Relaxed structures from a DFT study of interstitial O near the interface of amorphous Al2O3 on amorphous SiO2

They can include metastable forms and reference structures, such as a clean host or a free molecule. Learned potentials proposed many of the starting structures, and made any amorphous part.

A periodic cell (Al52O149Si35), relaxed in HSE06:
236
Lattice="11 0 0 0 11 0 0 0 24.3453" pbc="T T T"
Al 5.351 1.004 0.083
Al 2.495 2.923 0.141
O 1.009 1.977 0.296
Si 7.108 7.438 0.291
Si 8.809 5.144 0.434
O 4.143 8.773 0.356
O 4.104 2.198 0.461
Al 5.838 4.888 0.614
O 2.299 10.326 0.605
Al 0.775 0.257 0.75
Al 10.498 2.81 0.855
O 3.401 5.883 0.918
O 7.529 4.391 1.141
O 9.505 1.471 1.213
O 6.038 6.586 1.217
Al 9.836 7.735 1.228
O 8.09 8.313 1.284
O 9.529 6.014 1.642
O 1.867 7.979 1.638
Al 3.78 10.074 1.587
O 5.108 0.222 1.711
O 2.549 3.482 1.842
O 5.346 4.122 2.104
Al 4.141 2.892 2.186
Al 2.365 6.413 2.239
O 10.885 3.523 2.418
O 0.592 10.86 2.51
Al 8.496 1.263 2.568
O 10.533 8.496 2.593
O 7.473 10.838 2.78
Al 7.405 9.095 2.855
Al 1.247 9.189 2.853
Al 7.07 4.12 2.991
Al 10.274 5.116 3.005
O 1.15 5.49 3.028
Al 5.383 6.799 2.986
O 5.803 8.469 3.002
O 7.06 2.271 3.061
O 3.051 9.873 3.168
Al 5.914 0.853 3.252
Al 1.476 3.646 3.265
O 3.644 6.555 3.458
O 4.398 1.957 3.65
O 8.703 4.377 3.687
Al 0.291 0.844 3.939
O 9.577 1.347 3.982
O 1.606 1.976 4.006
O 6.314 5.602 3.956
O 8.402 8.407 4.101
O 10.123 6.258 4.32
Al 10.197 7.981 4.337
O 2.756 4.051 4.482
O 1 8.502 4.496
Al 3.86 10.269 4.681
O 5.544 10.825 4.68
Al 3.031 5.712 4.942
Al 3.153 2.316 5.024
Al 9.399 2.389 5.402
O 10.823 3.401 5.374
Al 9.119 5.177 5.357
O 0.24 10.848 5.455
O 2.999 0.507 5.617
O 3.554 8.802 5.632
Al 6.219 5.921 5.799
Al 7.888 8.204 5.806
O 4.421 5.669 5.93
O 7.989 6.381 6.009
Al 1.871 8.312 5.982
O 8.366 3.643 6.076
O 7.973 10.031 6.119
Al 6.5 0.019 6.226
O 2.001 6.584 6.219
O 6.1 7.721 6.172
O 9.844 8.335 6.189
Al 9.688 10.424 6.441
Al 1.588 0.13 6.585
O 6.58 1.652 6.617
O 9.527 1.243 6.72
O 3.543 2.933 6.724
O 10.285 5.496 6.737
Al 4.729 8.523 6.899
Al 10.977 3.949 7.013
O 6.128 4.575 7.073
Al 7.126 3.146 7.181
Al 4.371 4.511 7.344
O 5.602 9.991 7.271
O 1.681 9.502 7.361
Al 9.824 6.921 7.63
O 1.266 1.443 7.693
O 1.551 4.221 7.675
Al 1.852 5.922 7.95
Al 2.504 2.787 8.246
O 10.102 10.492 8.182
Al 10.51 1.317 8.323
O 10.137 3.116 8.365
O 3.565 5.841 8.394
O 0.454 6.963 8.491
O 8.755 8.122 8.519
O 3.995 8.744 8.53
O 8.713 5.7 8.761
O 7.384 3.278 8.982
O 4.285 3.588 9.013
Al 2.431 9.38 9.021
Al 5.704 9.601 9.011
Al 8.927 9.713 9.227
Al 8.993 4.054 9.341
O 7.313 10.379 9.344
Al 7.743 7 9.414
O 6.216 7.909 9.63
O 5.052 0.106 9.733
O 1.931 2.719 9.937
Al 5.861 3.642 9.86
O 2.421 10.853 9.976
O 1.748 5.447 10.144
O 10.83 1.04 10.168
Al 3.744 5.312 10.162
Al 0.68 6.882 10.262
O 1.909 8.2 10.312
O 5.634 5.279 10.425
Al 6.663 0.634 10.534
Al 1.575 1.234 10.816
O 9.537 9.869 10.825
O 8.288 1.21 10.932
O 9.768 4.157 10.896
O 5.924 2.401 11.13
O 7.786 6.748 11.144
O 4.012 6.852 11.145
Al 4.018 10.822 11.12
Si 9.654 0.413 11.196
Al 5.869 6.966 11.233
O 10.325 7.26 11.196
Al 1.513 3.954 11.265
Si 2.942 7.972 11.626
O 3.314 4.153 11.688
O 3.696 9.312 11.879
O 5.799 10.922 11.96
O 3.073 0.968 12.078
Si 9.059 7.079 12.149
O 0.94 2.371 12.186
O 7.587 3.981 12.263
Si 9.168 4.293 12.393
Si 6.431 2.962 12.622
O 0.902 4.967 12.577
O 10.194 0.622 12.704
O 1.999 7.374 12.772
O 6.032 7.772 12.79
O 9.255 5.756 13.05
O 8.599 8.272 13.125
Si 10.783 2.009 13.305
O 5.299 3.87 13.34
Si 3.695 4.024 13.286
O 9.736 3.2 13.404
Si 6.087 0.248 13.517
O 6.845 1.694 13.538
Si 1.631 5.983 13.559
Si 3.236 1.099 13.709
Si 7.107 8.425 13.784
O 3.109 2.684 14.002
O 3.052 5.302 14.047
O 6.898 10.02 14.126
O 4.647 0.496 14.201
O 2.128 0.209 14.455
O 0.152 1.745 14.844
O 0.659 6.41 14.753
O 7.111 7.724 15.236
Si 1.065 0.653 15.592
Si 10.967 6.546 16.186
O 0.256 10.402 16.16
O 9.777 5.473 16.435
O 10.343 8.023 16.412
O 1.842 1.362 16.789
Si 6.87 7.854 16.815
O 5.37 7.324 17.111
Si 10.686 9.359 17.249
O 1.13 6.311 17.268
O 7.085 9.426 17.277
O 8.139 1.197 17.567
O 7.755 6.734 17.575
O 1.752 3.789 17.661
Si 8.819 5.539 17.749
O 3.193 8.385 17.84
O 8.181 4.029 17.928
O 9.436 9.994 18.025
Si 7.955 10.6 18.043
Si 1.889 2.26 18.104
Si 1.866 5.285 18.245
Si 4.221 7.183 18.199
O 3.414 5.768 18.271
O 0.706 8.992 18.432
Si 8 2.531 18.552
O 3.316 2.026 18.83
Si 2.21 9.017 18.948
O 9.728 6.079 18.984
O 0.763 1.752 19.176
O 6.516 2.296 19.195
O 2.606 10.535 19.218
O 7.278 10.78 19.515
O 1.101 5.258 19.68
O 4.806 7.399 19.714
O 9.053 2.437 19.803
Si 3.327 0.798 19.885
Si 6.324 0.957 20.11
O 4.827 0.395 20.176
Si 10.66 5.746 20.266
O 2.4 8.119 20.286
Si 0.803 1.401 20.775
Si 3.75 7.506 20.94
O 9.727 4.696 21.05
O 10.985 0.1 21.241
O 2.388 1.236 21.154
Si 9.573 3.126 21.187
O 10.989 6.824 21.39
O 6.6 1.341 21.624
O 0.065 2.602 21.552
O 3.494 6.042 21.58
O 4.325 8.502 22.074
O 9.9 8.97 22.081
O 8.55 2.822 22.39
Si 10.104 10.509 22.482
O 8.673 0.223 22.639
Si 10.995 7.887 22.592
Si 7.709 1.497 22.769
O 1.495 8.419 22.863
Si 3.579 5.283 22.994
O 2.595 4.045 23.196
Si 5.031 9.149 23.347
O 5.058 10.725 23.321
O 5.094 4.926 23.424
O 6.458 8.418 23.571
O 7.995 6.28 23.906
O 10.809 10.521 23.915
O 3.007 6.518 24.035
O 10.505 7.4 24.052
O 6.911 1.663 24.155
O 9.896 4.139 24.247
Al 2.346 8.508 24.334

A periodic cell (Al52O149Si35, charge -1, net moment 1 μB), relaxed in HSE06:
236
Lattice="11 0 0 0 11 0 0 0 24.3453" pbc="T T T"
Al 5.275 0.997 0.023
Al 2.603 2.819 0.112
O 3.045 6.511 0.125
Si 7.264 7.158 0.142
Al 6.138 3.862 0.261
Si 8.996 5.003 0.315
O 1.075 1.903 0.406
O 4.359 8.813 0.408
O 2.475 10.321 0.501
Al 0.978 0.166 0.761
Al 10.533 2.684 0.832
O 7.793 4.135 1.019
O 6.336 6.293 1.093
O 8.172 8.164 1.139
O 9.348 1.518 1.185
Al 9.913 7.638 1.186
O 9.601 5.907 1.562
O 1.994 8.077 1.589
Al 3.825 10.092 1.605
O 5.01 0.415 1.741
O 2.825 3.328 1.818
O 5.636 3.564 1.902
Al 2.57 6.422 1.949
O 10.937 3.418 2.402
O 4.088 5.649 2.508
O 0.68 10.749 2.512
Al 8.506 1.047 2.581
O 1.213 5.373 2.567
O 10.631 8.31 2.585
O 7.509 10.639 2.616
Al 5.629 6.482 2.662
Al 7.434 8.923 2.716
Al 4.183 3.842 2.842
Al 7.228 3.913 2.868
Al 10.338 5.045 2.921
Al 1.308 9.031 2.917
Al 1.566 3.498 3.048
O 5.898 8.154 3.002
O 7.207 2.117 3.241
O 3.106 9.847 3.194
Al 5.727 1.11 3.267
O 8.802 4.317 3.616
O 2.302 6.866 3.741
O 6.282 5.256 3.849
Al 0.348 0.753 3.925
O 4.499 2.324 3.892
O 9.637 1.237 3.958
O 1.638 1.94 3.992
O 8.455 8.316 4.018
O 2.753 4.103 4.317
O 10.306 6.135 4.298
Al 10.208 7.887 4.321
O 0.83 8.716 4.64
O 5.488 10.893 4.607
Al 3.845 10.245 4.716
Al 3.12 2.311 5.049
Al 2.773 5.764 4.991
Al 9.384 2.338 5.334
Al 9.135 5.106 5.276
O 10.806 3.344 5.423
O 0.206 10.934 5.533
Al 6.158 5.829 5.637
O 2.986 0.501 5.653
Al 7.858 8.12 5.695
O 3.513 8.77 5.652
O 4.304 5.687 5.795
O 7.916 6.283 5.761
O 8.309 3.582 5.985
Al 1.815 8.307 5.995
O 7.942 9.989 6.015
Al 6.47 10.992 6.149
O 6.081 7.624 6.171
O 9.736 8.197 6.204
O 1.88 6.601 6.377
Al 9.621 10.462 6.407
Al 1.566 0.133 6.623
O 9.412 1.248 6.721
O 6.489 1.592 6.674
O 3.409 3.007 6.704
O 10.171 5.459 6.754
Al 4.714 8.445 6.881
Al 10.896 3.933 7.037
O 6.03 4.533 6.956
Al 7.065 3.117 7.1
O 5.591 9.932 7.204
Al 4.292 4.55 7.273
O 1.651 9.505 7.39
Al 9.774 6.918 7.626
O 1.22 1.449 7.727
O 1.453 4.234 7.732
Al 1.773 5.92 8.063
O 10.042 10.486 8.156
Al 10.44 1.309 8.301
Al 2.43 2.813 8.253
O 10.062 3.095 8.383
O 3.53 5.851 8.374
O 3.981 8.743 8.522
O 0.343 6.936 8.562
O 8.727 8.108 8.561
O 8.602 5.689 8.742
O 7.312 3.281 8.921
O 4.22 3.603 8.986
Al 2.416 9.378 9.012
Al 5.664 9.605 8.962
Al 8.88 9.71 9.211
Al 8.91 4.052 9.321
O 7.268 10.383 9.314
Al 7.691 7.003 9.42
O 6.175 7.918 9.64
O 5.008 0.107 9.699
Al 5.807 3.637 9.806
O 1.888 2.724 9.954
O 2.387 10.851 9.976
Al 3.728 5.306 10.135
O 1.718 5.468 10.136
O 10.786 1.026 10.161
Al 0.62 6.899 10.309
O 1.877 8.198 10.302
O 5.605 5.273 10.403
Al 6.618 0.637 10.489
Al 1.524 1.228 10.806
O 9.472 9.871 10.819
O 8.24 1.22 10.906
O 9.713 4.18 10.875
O 5.877 2.406 11.093
O 3.982 6.844 11.128
Al 3.98 10.828 11.096
Si 9.601 0.415 11.181
O 7.75 6.756 11.157
Al 5.831 6.969 11.224
Al 1.482 3.954 11.264
O 10.3 7.287 11.282
Si 2.921 7.972 11.603
O 3.281 4.156 11.675
O 3.675 9.312 11.856
O 5.757 10.932 11.93
O 3.027 0.958 12.075
O 0.895 2.364 12.191
O 7.546 3.977 12.236
Si 9.005 7.077 12.183
Si 9.124 4.291 12.377
Si 6.39 2.958 12.583
O 0.876 4.979 12.571
O 10.133 0.619 12.693
O 1.98 7.38 12.753
O 5.972 7.763 12.789
O 9.201 5.74 13.065
O 8.534 8.252 13.175
Si 10.734 1.996 13.302
O 5.268 3.862 13.32
Si 3.667 4.026 13.269
O 9.695 3.196 13.387
Si 6.046 0.252 13.487
O 6.81 1.694 13.503
Si 1.618 5.995 13.548
Si 3.196 1.106 13.702
Si 7.03 8.42 13.798
O 3.072 2.693 13.989
O 3.038 5.309 14.03
O 6.843 10.024 14.108
O 4.612 0.507 14.183
O 2.102 0.228 14.482
O 0.089 1.715 14.842
O 0.673 6.439 14.752
O 6.977 7.735 15.254
Si 1.036 0.67 15.62
Si 0.026 6.554 16.209
O 0.279 10.407 16.23
O 9.851 5.461 16.433
O 10.393 8.024 16.459
O 1.796 1.429 16.796
Si 6.88 7.869 16.85
O 1.214 6.32 17.26
O 5.429 7.331 17.298
Si 10.729 9.348 17.32
O 7.148 9.446 17.265
O 7.831 6.75 17.518
O 8.222 1.206 17.599
O 1.738 3.815 17.734
Si 8.869 5.544 17.727
O 8.204 4.044 17.893
O 3.254 8.373 17.973
Si 1.854 2.276 18.147
O 9.474 9.979 18.097
Si 8 10.609 18.065
Si 1.905 5.313 18.298
O 3.462 5.754 18.356
Si 4.269 7.172 18.375
O 0.75 8.96 18.495
Si 8.029 2.559 18.554
O 3.284 2.024 18.854
O 9.766 6.093 18.96
O 6.527 2.302 19.145
Si 2.245 9.005 19.058
O 0.724 1.751 19.204
O 2.603 10.54 19.277
O 7.258 10.788 19.501
O 1.132 5.347 19.722
O 9.05 2.541 19.828
Si 3.301 0.819 19.938
O 4.816 7.352 19.901
Si 6.317 0.982 20.085
O 4.816 0.448 20.209
Si 10.685 5.853 20.276
O 2.443 8.127 20.398
Si 0.76 1.443 20.82
O 9.763 4.812 21.083
Si 3.775 7.557 21.148
O 2.341 1.257 21.18
Si 9.582 3.247 21.205
O 10.895 0.191 21.328
O 10.968 7.02 21.305
O 6.655 1.386 21.575
O 0.055 2.686 21.559
O 3.56 6.185 21.947
O 4.338 8.701 22.158
O 9.88 9.063 22.213
O 8.496 2.986 22.372
Si 0.042 7.974 22.61
Si 10.067 10.603 22.619
O 8.665 0.403 22.836
Si 7.672 1.656 22.763
O 1.554 8.465 22.878
O 2.45 4.208 23.442
Si 3.549 5.365 23.371
O 6.531 8.062 23.396
Si 5.286 9.084 23.41
O 5.732 10.595 23.478
O 5.034 4.744 23.625
O 8.232 6.087 23.719
O 3.932 1.897 23.993
O 6.675 2.115 24.019
O 10.606 7.351 24.019
O 10.828 10.578 24.01
O 10.142 4.042 24.163
Al 2.545 8.404 24.29

A periodic cell (Al52O149Si35, charge -2), relaxed in HSE06:
236
Lattice="11 0 0 0 11 0 0 0 24.3453" pbc="T T T"
Al 2.561 2.769 0.043
Al 2.457 8.317 0.026
O 3.012 6.494 0.194
Si 7.167 7.1 0.154
O 0.996 1.904 0.296
Al 6.154 3.993 0.312
Si 8.995 5.003 0.325
O 4.25 8.861 0.384
O 2.301 10.242 0.587
Al 0.857 0.2 0.712
Al 10.474 2.672 0.814
O 9.303 1.47 1.134
O 7.825 4.117 1.057
O 6.273 6.162 1.086
O 8.056 8.124 1.132
Al 9.815 7.651 1.151
O 9.617 5.914 1.549
Al 3.744 10.155 1.588
O 4.976 0.427 1.701
O 1.867 7.99 1.669
O 2.812 3.19 1.76
O 5.655 3.531 1.907
Al 2.51 6.383 2.129
O 10.876 3.319 2.395
O 4.056 5.517 2.497
O 10.461 8.473 2.494
O 0.569 10.862 2.471
Al 8.5 1.043 2.574
O 1.213 5.272 2.609
O 7.412 10.671 2.612
Al 5.564 6.418 2.676
Al 7.34 8.93 2.702
Al 4.159 3.7 2.792
Al 1.162 9.175 2.768
Al 7.245 3.909 2.904
Al 10.406 5.029 2.9
O 5.823 8.113 2.911
Al 1.541 3.475 2.974
Al 5.784 1.035 3.236
O 3.046 9.928 3.187
O 7.221 2.117 3.253
O 8.833 4.316 3.626
O 4.51 2.22 3.861
O 6.322 5.27 3.862
O 2.763 7.008 3.889
Al 0.326 0.799 3.951
O 9.607 1.238 3.963
O 1.628 1.946 3.99
O 8.361 8.351 4.007
O 2.829 3.999 4.244
O 10.267 6.21 4.223
Al 10.133 7.952 4.255
O 0.804 8.694 4.46
O 5.511 10.868 4.614
Al 3.834 10.318 4.702
Al 2.944 5.609 4.896
Al 3.13 2.285 5.042
Al 9.152 5.161 5.249
Al 2.123 7.938 5.234
Al 9.376 2.387 5.308
O 10.809 3.386 5.397
O 0.227 10.907 5.512
O 2.991 0.538 5.665
Al 6.199 5.835 5.679
Al 7.833 8.164 5.71
O 3.547 8.872 5.674
O 4.395 5.577 5.796
O 7.932 6.329 5.771
O 8.328 3.635 5.997
O 7.943 10.026 6.019
Al 6.478 0.028 6.164
O 1.94 6.473 6.187
O 6.06 7.645 6.201
O 9.724 8.263 6.152
Al 9.643 10.473 6.39
Al 1.586 0.072 6.648
O 9.438 1.279 6.682
O 6.507 1.635 6.672
O 3.418 3.029 6.711
O 10.209 5.519 6.707
Al 4.71 8.519 6.922
Al 10.893 3.972 7.016
O 6.1 4.569 7.047
Al 7.115 3.139 7.136
O 5.625 9.978 7.245
Al 4.347 4.532 7.31
O 1.675 9.619 7.541
Al 9.86 6.993 7.574
O 1.216 1.484 7.686
O 1.439 4.27 7.743
Al 1.819 5.974 7.886
O 10.019 10.534 8.147
Al 2.387 2.826 8.222
Al 10.46 1.331 8.267
O 3.537 5.88 8.34
O 10.074 3.118 8.365
O 0.429 6.939 8.516
O 8.797 8.12 8.557
O 4.047 8.768 8.591
O 8.661 5.689 8.743
O 7.357 3.271 8.962
O 4.266 3.654 9.015
Al 2.456 9.423 9.04
Al 5.701 9.62 8.998
Al 8.914 9.725 9.216
Al 8.95 4.063 9.336
Al 7.764 7.006 9.417
O 7.306 10.391 9.352
O 5.054 0.125 9.749
O 6.253 7.925 9.65
Al 5.85 3.657 9.836
O 1.934 2.742 9.953
Al 3.748 5.333 10.117
O 2.445 10.869 10.072
O 10.823 1.05 10.152
O 1.788 5.47 10.215
Al 0.701 6.898 10.264
O 1.926 8.216 10.334
O 5.65 5.294 10.42
Al 6.661 0.647 10.525
Al 1.565 1.248 10.805
O 9.529 9.876 10.818
O 8.285 1.222 10.941
O 9.745 4.168 10.893
O 5.93 2.427 11.132
O 4.035 6.863 11.13
Al 4.018 10.838 11.143
Si 9.655 0.422 11.175
O 7.821 6.757 11.158
Al 5.886 6.978 11.216
Al 1.557 3.967 11.291
O 10.375 7.265 11.258
Si 2.968 7.981 11.623
O 3.344 4.141 11.723
O 3.723 9.318 11.912
O 5.814 10.94 11.973
O 3.123 0.999 12.133
O 0.955 2.361 12.198
Si 9.084 7.074 12.171
O 7.59 4.002 12.296
Si 9.174 4.293 12.396
Si 6.44 2.969 12.622
O 0.935 4.941 12.637
O 10.197 0.614 12.69
O 2.05 7.371 12.787
O 6.042 7.774 12.785
O 9.279 5.746 13.071
O 8.608 8.242 13.182
Si 10.789 1.994 13.297
Si 3.716 4.021 13.314
O 9.746 3.189 13.4
O 5.318 3.856 13.38
Si 6.113 0.259 13.522
O 6.875 1.703 13.538
Si 1.677 5.989 13.573
Si 3.276 1.113 13.751
Si 7.1 8.423 13.793
O 3.128 2.695 14.064
O 3.093 5.309 14.079
O 6.925 10.026 14.125
O 4.691 0.513 14.247
O 2.178 0.217 14.516
O 0.144 1.706 14.839
O 0.72 6.454 14.77
O 7.008 7.739 15.256
Si 1.084 0.662 15.618
Si 0.032 6.566 16.201
O 0.308 10.405 16.225
O 9.85 5.474 16.413
O 10.386 8.033 16.45
O 1.82 1.422 16.808
Si 6.883 7.873 16.848
O 1.195 6.338 17.284
O 5.43 7.342 17.306
O 7.144 9.449 17.274
Si 10.732 9.356 17.308
O 7.827 6.752 17.524
O 8.216 1.213 17.584
O 1.735 3.827 17.709
Si 8.872 5.547 17.71
O 8.202 4.048 17.87
O 3.247 8.376 17.978
Si 1.853 2.293 18.14
O 9.476 9.997 18.077
Si 7.999 10.62 18.059
Si 1.899 5.317 18.294
O 3.457 5.756 18.344
Si 4.263 7.176 18.378
Si 8.019 2.566 18.537
O 0.738 8.96 18.492
O 3.274 2.051 18.869
O 9.774 6.083 18.941
O 6.512 2.311 19.115
Si 2.232 9.013 19.055
O 0.71 1.781 19.187
O 2.585 10.554 19.252
O 7.262 10.81 19.499
O 1.131 5.328 19.722
O 9.031 2.55 19.817
Si 3.285 0.824 19.929
O 4.788 7.341 19.912
Si 6.299 0.998 20.068
O 4.803 0.441 20.17
Si 10.682 5.845 20.265
O 2.421 8.147 20.401
Si 0.738 1.46 20.8
O 9.741 4.82 21.069
O 2.314 1.25 21.166
Si 9.561 3.255 21.198
Si 3.752 7.582 21.163
O 10.851 0.215 21.279
O 10.964 7.017 21.284
O 0.04 2.703 21.544
O 6.597 1.429 21.557
O 3.536 6.234 22
O 4.329 8.765 22.109
O 9.861 9.073 22.114
O 8.471 2.993 22.355
Si -0.001 7.984 22.584
Si 10.007 10.61 22.553
O 8.606 0.41 22.765
Si 7.621 1.68 22.75
O 1.516 8.418 22.917
O 2.43 4.199 23.422
Si 3.509 5.377 23.412
O 6.402 7.992 23.424
Si 5.223 9.098 23.413
O 5.753 10.582 23.497
O 4.987 4.723 23.625
O 8.159 6.047 23.732
O 3.809 1.739 23.901
O 10.751 10.555 23.949
O 6.628 2.155 23.996
O 10.476 7.381 23.968
O 10.119 4.041 24.137
Al 5.248 1.018 24.334

A periodic cell (Al52O149Si35, charge -2), relaxed in HSE06:
236
Lattice="11 0 0 0 11 0 0 0 24.3453" pbc="T T T"
Al 2.37 8.409 0.05
Al 2.545 2.771 0.09
O 2.852 6.568 0.115
Si 7.133 7.363 0.239
O 0.952 1.945 0.264
O 4.153 8.947 0.339
Si 8.816 5.149 0.45
O 2.152 10.301 0.62
Al 0.651 0.256 0.75
Al 10.483 2.776 0.824
Al 5.632 4.834 0.827
O 9.544 1.397 1.246
O 7.553 4.467 1.194
O 6.104 6.572 1.204
Al 9.851 7.756 1.194
O 8.095 8.3 1.218
Al 3.682 10.3 1.504
O 9.6 6.033 1.618
O 5.011 0.448 1.684
O 1.929 8.011 1.734
O 2.728 3.134 1.84
O 5.64 3.445 1.946
O 4.177 5.338 1.998
Al 2.606 6.369 1.989
O 10.911 3.466 2.4
O 10.553 8.529 2.549
Al 8.536 1.121 2.601
O 0.589 10.908 2.553
O 7.424 10.776 2.687
Al 4.139 3.623 2.798
O 1.297 5.411 2.771
Al 7.378 9.035 2.796
Al 1.287 9.229 2.825
Al 7.178 3.977 2.94
Al 10.402 5.129 2.926
Al 5.23 6.689 2.913
Al 1.55 3.591 3.072
O 5.862 8.303 3.119
O 3.062 10.022 3.144
Al 5.842 1.037 3.207
O 7.262 2.183 3.313
O 8.786 4.398 3.648
O 3.494 6.916 3.585
O 4.503 2.176 3.885
O 6.156 5.377 3.897
Al 0.339 0.873 3.979
O 9.623 1.285 4.013
O 8.459 8.426 4.045
O 1.599 2.078 4.134
O 2.96 4.133 4.255
O 10.284 6.244 4.289
Al 10.226 7.984 4.268
O 0.96 8.616 4.501
O 5.54 10.896 4.632
Al 3.875 10.317 4.652
Al 3.004 5.842 4.852
Al 3.171 2.326 5.069
Al 9.332 2.413 5.338
Al 9.168 5.17 5.273
O 10.735 3.459 5.404
O 0.249 10.893 5.514
O 3.55 8.876 5.644
O 3.015 0.534 5.666
Al 6.184 5.883 5.698
Al 7.869 8.185 5.707
O 7.953 6.351 5.805
O 4.351 5.735 5.929
Al 1.875 8.37 5.93
O 8.305 3.66 6.045
O 7.957 10.037 6.064
Al 6.483 0.041 6.169
O 1.937 6.63 6.171
O 6.113 7.684 6.204
O 9.803 8.308 6.193
Al 9.656 10.475 6.402
Al 1.597 0.155 6.617
O 9.475 1.286 6.702
O 6.527 1.633 6.726
O 3.43 3.046 6.728
O 10.22 5.54 6.752
Al 4.739 8.524 6.863
Al 10.867 3.978 7.036
O 6.064 4.587 7.046
Al 7.077 3.164 7.157
O 5.617 9.989 7.241
Al 4.315 4.584 7.326
O 1.669 9.51 7.373
Al 9.818 6.999 7.596
O 1.232 1.472 7.721
O 1.435 4.271 7.714
Al 1.782 5.974 7.849
Al 2.417 2.854 8.247
O 10.057 10.524 8.161
Al 10.455 1.34 8.293
O 10.067 3.127 8.392
O 3.465 5.879 8.393
O 0.427 6.984 8.504
O 4 8.757 8.518
O 8.758 8.136 8.559
O 8.649 5.713 8.761
O 7.326 3.306 8.98
O 4.224 3.651 9.021
Al 2.426 9.373 9.004
Al 5.688 9.616 8.977
Al 8.903 9.74 9.214
Al 8.925 4.078 9.348
O 7.289 10.395 9.344
Al 7.724 7.023 9.424
O 5.025 0.114 9.718
O 6.202 7.932 9.655
Al 5.809 3.664 9.849
O 1.896 2.747 9.952
O 2.396 10.848 9.97
O 10.796 1.049 10.163
Al 3.685 5.328 10.152
O 1.712 5.459 10.244
Al 0.654 6.889 10.268
O 1.885 8.212 10.316
O 5.596 5.295 10.435
Al 6.633 0.644 10.514
Al 1.543 1.241 10.786
O 9.506 9.883 10.822
O 8.255 1.224 10.937
O 9.717 4.176 10.904
O 5.89 2.412 11.123
O 3.987 6.87 11.139
Al 3.988 10.82 11.096
Si 9.624 0.427 11.191
O 7.769 6.763 11.161
Al 5.842 6.974 11.233
O 10.319 7.266 11.246
Al 1.496 3.959 11.306
Si 2.913 7.979 11.627
O 3.301 4.147 11.71
O 3.655 9.327 11.895
O 5.777 10.914 11.943
O 3.067 0.994 12.042
O 0.913 2.357 12.187
Si 9.034 7.078 12.176
O 7.551 3.982 12.288
Si 9.132 4.292 12.403
Si 6.403 2.948 12.619
O 10.156 0.624 12.706
O 0.897 4.92 12.67
O 1.988 7.359 12.777
O 5.994 7.742 12.817
O 9.23 5.749 13.072
O 8.555 8.243 13.185
Si 10.758 2.006 13.306
Si 3.68 4.013 13.3
O 9.703 3.19 13.404
O 5.279 3.838 13.368
Si 6.052 0.23 13.502
O 6.819 1.672 13.526
Si 1.645 5.977 13.591
Si 3.203 1.095 13.674
Si 7.053 8.397 13.827
O 3.074 2.674 14.004
O 3.076 5.305 14.069
O 6.846 10.002 14.132
O 4.608 0.488 14.18
O 2.074 0.183 14.367
O 0.141 1.749 14.843
O 0.717 6.434 14.803
O 7.005 7.723 15.294
Si 1.064 0.636 15.553
O 0.225 10.417 16.142
Si 0.041 6.526 16.247
O 9.842 5.46 16.454
O 10.434 8.007 16.48
O 1.942 1.317 16.696
Si 6.873 7.821 16.898
O 1.186 6.224 17.323
O 5.44 7.202 17.314
O 7.09 9.4 17.337
Si 10.726 9.377 17.276
O 8.193 1.168 17.551
O 7.864 6.743 17.578
O 1.668 3.675 17.695
Si 8.886 5.515 17.771
O 8.226 4.012 17.883
O 3.173 8.129 17.856
O 9.45 9.956 18.049
Si 1.892 2.135 18.073
Si 7.976 10.59 18.078
Si 1.878 5.157 18.299
O 3.454 5.554 18.308
Si 4.228 6.993 18.335
O 0.794 9.107 18.431
Si 8.047 2.519 18.526
O 3.303 1.979 18.844
Si 2.304 8.96 18.923
O 0.765 1.459 19.038
O 9.777 6.005 19.032
O 2.947 10.417 19
O 6.541 2.306 19.107
O 7.304 10.819 19.537
O 1.126 5.17 19.729
Si 3.392 0.701 19.847
O 9.09 2.436 19.773
O 4.692 7.226 19.873
Si 6.379 1.036 20.127
O 4.892 0.484 20.273
Si 10.695 5.67 20.34
O 2.369 8.168 20.322
Si 0.787 1.26 20.676
O 2.331 0.924 21.053
O 9.732 4.63 21.111
Si 3.651 7.53 21.11
O 10.766 0.171 21.238
Si 9.712 3.04 21.169
O 0.283 2.654 21.285
O 0.058 6.758 21.428
O 6.747 1.572 21.562
O 3.313 6.182 21.902
O 9.97 8.908 21.995
O 4.311 8.65 22.058
O 8.927 2.5 22.448
Si 9.984 10.436 22.48
Si 0.079 7.881 22.591
O 8.473 10.971 22.641
Si 7.766 1.416 22.796
O 1.562 8.439 22.862
Si 5.111 9.182 23.347
O 5.477 10.697 23.316
Si 3.355 5.433 23.36
O 2.338 4.211 23.494
O 6.42 8.241 23.48
O 4.881 4.966 23.637
O 8.097 6.274 23.856
O 10.693 10.499 23.9
O 3.893 1.875 23.984
O 10.575 7.44 24.047
O 6.972 1.745 24.137
Al 5.352 1.116 24.327
O 9.866 4.112 24.257
